| Compound | System | Functional | Remark | Average polar displacement of Nb along a [Å] | Average b-axis polar displacement of niobium atoms [Å] | Site-averaged Nb polar displacement δc [Å] |
|---|---|---|---|---|---|---|
| perovskite KNbO3 | (111) film at 0% biaxial strain, space group R3m, pseudocubic axes a ≤ b ≤ c | DFT-LDA | not checked against measurements; functionals give different space groups | 0.074 | 0.080 | 0.082 |